Formula, Symmetry, System, Method, Remark, Result
AgAuPdSn, Pmn21, "(100) surface, 7.0 Å film", AM05, doubtful: it includes the strain energy of another functional's geometry, surface energy 0.97 J/m²
ordered Sc2In0.5Ga0.5, "P-6m2, No. 187", -, DFT (PBE), -, energy of formation -0.42 eV per atom
CuO, P42/mmc, "N substituting for O, 25% N", LDA (VWN), -, density of states within about 0.4 eV of the Fermi level 0.455 states/eV per atom
TaNb3N4, Imm2, "(100) surface, 7.4 Å film", DFT (PBE), -, density of states within about 0.2 eV of the Fermi level 0.504 states/eV per atom